DFT results

- rhombohedral BaAu2Zn intermetallic (R-3m, No. 166): r²SCAN unscreened Drude plasma frequency ħω_p 5.28 eV, smallest eigenvalue of the unscreened plasma frequency tensor 3.08 eV, energy of the lowest plasmon mode 7.28 eV, localized surface plasmon resonance quality factor −ε1/ε2 at 633 nm 0.66, solar absorptance αs (opaque) 37 %, luminous transmittance of a 10 nm thick film 40 %
- tetragonal TiPd3In2 intermetallic (P4/mmm, No. 123): r²SCAN atomic volume 16.9 Å³ per atom
- tetragonal Ca2SnGe2 (calcium tin germanide) (P4/mbm, No. 127): r²SCAN 3d-projected local density of states at the Fermi level per eV per calcium atom 0.22, 5s-projected local density of states at the Fermi level per eV per tin atom 0.15, 5p-projected local density of states at the Fermi level per eV per tin atom 0.27, 4s-projected local density of states at the Fermi level per eV per germanium atom 0.056, 4p-projected local density of states at the Fermi level per eV per germanium atom 0.44
- MgHfRh2 (P4/mmm): r²SCAN reflectance at a wavelength of 450 nm 39 %, reflectance at a wavelength of 550 nm 50 %, reflectance at a wavelength of 633 nm 58 %, reflectance at a wavelength of 650 nm 59 %
- monoclinic La8FeAg2 intermetallic (C2/m, No. 12): r²SCAN 5d orbital population per La atom (occupied states) 2.3, barycentre of the filled part of the La 5d band referenced to the Fermi energy -1.16 eV, 4f orbital population per La atom (occupied states) 0.1, barycentre of the filled part of the La 4f band referenced to the Fermi energy -0.86 eV, 3d orbital population per Fe atom (occupied states) 6.6, barycentre of the filled part of the Fe 3d band referenced to the Fermi energy -2.29 eV
- trigonal EuCrOsO6 (europium chromium osmium oxide) (P-31c, No. 163): r²SCAN Eu-projected spin moment magnitude from a calculation with spin-orbit coupling 6.22 Bohr magnetons, Cr-projected spin moment magnitude from a calculation with spin-orbit coupling 2.15 Bohr magnetons, Os-projected spin moment magnitude from a calculation with spin-orbit coupling 0.97 Bohr magnetons, total spin magnetic moment with spin-orbit coupling 10.88 μB per formula unit
- BaMoO4 (I41/amd): r2SCAN shifted to the HSE06 gap static refractive index n(0) 1.84, clamped-ion dielectric permittivity ε(∞) 3.39, refractive index n (λ = 589 nm) 1.88, birefringence in the long-wavelength limit 0.096, birefringence at a wavelength of 589 nm 0.103, Abbe number Vd 34
- orthorhombic Al2Te2Se (Imm2, No. 44): r2SCAN+rVV10 electron m* (∥ b) 0.31 m₀, electron effective mass along a 0.34 m₀, electron mass parallel to the c-axis 1.3 m₀
- monoclinic C7H5AgN4 (P21/c, No. 14): r2SCAN+rVV10 ΔE(VB1–VB2) 0.00 eV
- monoclinic Ca2PaNpO8 (calcium protactinium neptunium oxide) (P2/m, No. 10): r²SCAN average QTAIM atomic volume of Ca 11.1 Å³, average QTAIM atomic volume of Pa 15.5 Å³, average QTAIM atomic volume of Np 13.1 Å³, average QTAIM atomic volume of O 12.9 Å³
- orthorhombic Pr2Pt3Si5 (praseodymium platinum silicide) (Ibam, No. 72): r²SCAN density of states at the Fermi level 0.22 per eV per atom
- vacancy-ordered double perovskite Cs2RuBr6: r2SCAN+rVV10 largest spin magnetic moment in an atom-centered sphere 1.43 Bohr magnetons
- tetragonal Ag4ZnIn intermetallic (P4/mmm, No. 123): r²SCAN 4d-projected local density of states at the Fermi level per eV per silver atom 0.040, 3d-projected local density of states at the Fermi level per eV per zinc atom 0.004, 5s-projected local density of states at the Fermi level per eV per indium atom 0.11, 5p-projected local density of states at the Fermi level per eV per indium atom 0.37
- monoclinic RbNbOI4 (C2, No. 5): r2SCAN+rVV10 5p orbital population per I atom (occupied states) 5.3, I 5p-band center vs. VBM (occupied states) -1.57 eV
- orthorhombic Dy2B4C (Immm, No. 71): r²SCAN (remark: metallic, and in good metals electrons carry most of the heat) Pugh's ratio B/G 1.26, longitudinal elastic wave velocity (vl) 6.69 km s⁻¹, shear wave velocity 4.15 km s⁻¹, Debye-averaged speed of sound 4.58 km s⁻¹, Debye temperature θD 603 K, κph,min 1.6 W/m-K
- hexagonal MgAg3Al2 intermetallic (P63/mmc, No. 194): r²SCAN reflectance at a wavelength of 450 nm 74 %, reflectance at a wavelength of 550 nm 70 %, reflectance at a wavelength of 633 nm 71 %, reflectance at a wavelength of 650 nm 71 %
- monoclinic CuIrS4 (copper iridium sulfide) (P21/c, No. 14): HSE06 calculated band gap 0.00 eV
- Sc3MgC (C2/m): r²SCAN Drude plasma energy ħΩ_p 2.20 eV, root mean square (RMS) electron velocity on the Fermi surface 2.53 ×10⁵ m/s, ρλ 29.1 ×10⁻¹⁶ Ω m², plasma frequency along the direction where it is lowest 1.59 eV, Drude plasma energy (maximum over directions) 2.59 eV, product of resistivity and electron mean free path along the most favourable axis 24.1 ×10⁻¹⁶ Ω m²
- triclinic HgAlCl5 (mercury aluminum chloride) (P-1, No. 2): r2SCAN+rVV10 average QTAIM atomic volume of Hg 21.4 Å³, average QTAIM atomic volume of Al 4.6 Å³, average QTAIM atomic volume of Cl 32.9 Å³
- trigonal Zn4Ga7Al intermetallic (P-3m1, No. 164): r²SCAN atomic volume 16.8 Å³ per atom
- rhombohedral Ba3Ga2(HPO3)6 (R-3, No. 148): r²SCAN Pugh's ratio B/G 1.92, longitudinal elastic wave velocity (vl) 5.36 km s⁻¹, shear wave velocity 2.97 km s⁻¹, Debye-averaged speed of sound 3.31 km s⁻¹, Debye temperature θD 420 K, κph,min 1.1 W/m-K
- RbTlSe (P21/m): HSE06 calculated Eg^dir 2.20 eV, calculated band gap including spin-orbit coupling 1.80 eV, calculated direct band gap with SOC 2.10 eV
- MgAl2GeN4 (I-42m): r²SCAN C11 280 GPa, C12 133 GPa, C13 154 GPa, C33 253 GPa, C44 169 GPa, C66 153 GPa
- CaN2Cl2 (C2/m): r2SCAN+rVV10 E_above_hull 24 meV atom⁻¹, E_coh 4.57 eV atom⁻¹, mass per unit volume 1.82 g/cm^3